| Crystal | Case | Functional | Remark | Entropy change of the reaction at 298 K and 1 bar [J/(mol K)] | Zero-point vibrational energy contribution to the heat of reaction [kJ mol⁻¹] |
|---|---|---|---|---|---|
| protolytic elimination of HI from HfI<sub>4</sub> + CH<sub>3</sub>SH to form Hf(CH<sub>3</sub>S)I<sub>3</sub> in the gas phase | - | ωB97X-D3(BJ) | - | -0.8 | -6.0 |
| gas-phase protolysis Co(tmeda)Cl2 + HN(CH3)2 → Co(N(CH3)2)(tmeda)Cl + HCl | tmeda: tetramethylethylenediamine | ωB97X-D3(BJ) | - | -22.8 | -15.9 |
| protolytic elimination of HCl from Rh(NH<sub>2</sub>)<sub>2</sub>Cl + NH<sub>3</sub> to form Rh(NH<sub>2</sub>)<sub>3</sub> in the gas phase | - | ωB97X-D3(BJ) | - | -19.3 | -8.1 |
| protolytic elimination of HF from PtHF<sub>5</sub> + H<sub>2</sub> to form PtH<sub>2</sub>F<sub>4</sub> in the gas phase | - | ωB97X-D3(BJ) | a species has a lower, rearranged form | 23.3 | 15.8 |
| protonolysis reaction WO(OH)F3(g) + H2O(g) → WO(OH)2F2(g) + HF(g) | - | ωB97X-D3(BJ) | - | -12.1 | -1.1 |
| the gas-phase ligand exchange NiCp(NO) + Al(CH3)3 → Ni(CH3)(NO) + Al(CH3)2Cp | - | ωB97X-D3(BJ) | spin-contaminated | 32.0 | -2.9 |
| the gas-phase protolysis SnClF + HF → SnF2 + HCl | - | ωB97X-D3(BJ) | - | -4.1 | -4.9 |
| gas-phase reaction of Pt(CH<sub>3</sub>)<sub>2</sub>(CO)<sub>2</sub> with Si<sub>2</sub>H<sub>6</sub> giving the oxidative-addition product Pt(SiH<sub>3</sub>)<sub>2</sub>(CH<sub>3</sub>)<sub>2</sub>(CO)<sub>2</sub> | - | ωB97X-D3(BJ) | - | -174.4 | 9.2 |
| gas-phase PH<sub>3</sub> oxidative addition at the iridium center of [Ir(acac)(CO)] affording [IrH(acac)(PH<sub>2</sub>)(CO)] | acac: acetylacetonate | ωB97X-D3(BJ) | - | -147.4 | 7.6 |
| gas-phase protolysis AlH(CH3CH(CH3)O)(CH3) + H2 → AlH2(CH3CH(CH3)O) + CH4 | - | ωB97X-D3(BJ) | - | 14.9 | 15.3 |
| ligand-exchange pathway from TaF<sub>5</sub> + In(CH<sub>3</sub>)<sub>3</sub> to Ta(CH<sub>3</sub>)F<sub>4</sub> + In(CH<sub>3</sub>)<sub>2</sub>F in the gas phase | - | ωB97X-D3(BJ) | - | 7.1 | 0.9 |
| gas-phase abstraction Mo((CH3)3CN)2Cl2 + OH → Mo(CH3C(CH2)(CH3)N)((CH3)3CN)Cl2 + H2O | - | ωB97X-D3(BJ) | a species has a lower, rearranged form | 18.9 | -5.4 |